- RhBO3 [R-3c]: r2SCAN + SOC (remark: The undoped crystal's own electrons and holes change the coefficient by 10 μV/K or more up to 10¹⁸ per cm³ at 900 K, and the second set's often at heavier doping and lower temperature too. Those values hang on the gap, and on giving electrons and holes the same relaxation time. r2SCAN usually makes a gap too narrow. HSE06 gives these bands a gap of 3.13 eV) ratio of a-axis electrical conductivity to relaxation time at 900 K without doping 0.0020 ×10¹⁸ per Ω m s, c-axis electrical conductivity per relaxation time σ/τ of the undoped material at 900 K 0.0021 ×10¹⁸ per Ω m s
- Ba4Si2Te5Se3 [P1], holes: r2SCAN + SOC 600 K Seebeck coefficient when doped to 1e+18 carriers per cubic centimeter 565 μV/K, 600 K Seebeck coefficient when doped to 1e+19 carriers per cubic centimeter 369 μV/K, 600 K Seebeck coefficient when doped to 1e+20 carriers per cubic centimeter 189 μV/K, 600 K Seebeck coefficient when doped to 1e+21 carriers per cubic centimeter 52 μV/K
- Tl3ThF7 [Cmcm]: r2SCAN meta-GGA static dielectric constant κ 23.7
- Ni3Ga7 [Im-3m]: r2SCAN + SOC (remark: The undoped crystal's own electrons and holes change the coefficient by 10 μV/K or more up to 10²¹ per cm³ at 300 K, up to 10²¹ at 600 K and up to 10²¹ at 900 K, and the second set's often at heavier doping and lower temperature too. Those values, of which some even have their sign reversed, hang on the overlap, and on giving electrons and holes the same relaxation time. HSE06 gives these bands no gap) ratio of electrical conductivity to relaxation time at 300 K without doping 480 ×10¹⁸ per Ω m s, ratio of electrical conductivity to relaxation time at 600 K without doping 480 ×10¹⁸ per Ω m s, ratio of electrical conductivity to relaxation time at 900 K without doping 480 ×10¹⁸ per Ω m s